crystal	space group	case	theory	net spin moment of the cell [μB]	largest spin moment on one atom [μB]
Sr2PbSnO6	P21/c, #14	neutral Sn vacancy, simulation box of 40 atoms	N12	4	0.553